{"compound": "NaLi2LaP2", "space_group": "P-3m1", "system": "(11-20) surface, 10.7 Å film", "method": "HSE12", "E_vac − E_CBM [eV]": 2.5}
{"compound": "PbSnS3", "space_group": "Pnma", "method": "HISS", "calculated band gap [eV]": 1.7, "experimental value": "band gap 1.05 eV (orthorhombic)"}
{"compound": "TaPt2S3Se3", "space_group": "P3m1", "system": "neutral S vacancy (site 2 of 3), 36-atom cell, from the pure elements", "method": "LDA", "remark": "doubtful: it includes the strain energy of another functional's geometry", "formation enthalpy [eV]": 2.5}
{"compound": "intermetallic Hf2Ru", "space_group": "No. 123", "system": "(110) face, 9.1 Å film", "method": "r2SCAN", "average distance from each atom to its closest neighbor [Å]": 2.738, "slab thickness between the outermost nuclei [Å]": 6.861, "minimum atomic pair distance r_min [Å]": 2.634}
{"compound": "rubidium sodium tantalum oxide (RbNaTa2O6)", "space_group": "No. 123", "system": "neutral oxygen vacancy (V(O)) (2-fold site), 30-atom cell", "method": "HSE06", "remark": "doubtful", "cell spin magnetic moment [Bohr magnetons]": 0.500, "highest spin magnetic moment among all atomic sites [Bohr magnetons]": 0.087}
{"compound": "Ra2AsI", "space_group": "No. 166", "method": "PET-MAD-S 1.6 (machine-learned potential)", "lowest Γ-point phonon frequency excluding acoustic modes (imaginary reported as negative) [cm-1]": 32.85}
{"compound": "intermetallic LaPb", "space_group": "No. 141", "system": "(001) face, 22.1 Å film", "method": "HSE12", "calculated band gap [eV]": 0.0}
{"compound": "intermetallic Ta6WMo", "space_group": "No. 139", "method": "SevenNet-l3i5 (machine-learned potential)", "C44 [GPa]": 31.74, "ν_VRH": 0.419, "longitudinal sound speed in the polycrystalline material [km/s]": 3.867, "v_t (polycrystal) [km/s]": 1.444, "Debye temperature (elastic) [K]": 187.4}